DFT results

| Compound | Space group | System | Theory | Remark | Result |
|---|---|---|---|---|---|
| BaSn2Te3 | P-1 | (010) surface, 20.9 Å film | HSE12s | doubtful: it includes the strain energy of another functional's geometry | surface energy γ 0.26 J/m2 |
| Y2In5Sn | Pbam | neutral O interstitial, 32-atom cell | HSE06 | - | near-Fermi-level density of states (DOS, window half-width ≈ 0.4 eV) 0.374 states/eV per atom |
| YIr2O6 | - | (11-20)-oriented film, about 10 Å thick (on the ordered crystal's own axes), with S for the outermost O | PBEsol | - | vacuum work function 5.51 eV |
| V2Ti2O7 | C2/m | - | r²SCAN | - | formation enthalpy -2.93 eV atom⁻¹ |